Calculated properties

[r2SCAN+SOC] HfTa3V4C8 (space group Pm): average DOS within approximately ±0.4 eV of the Fermi level = 0.413 states/eV per atom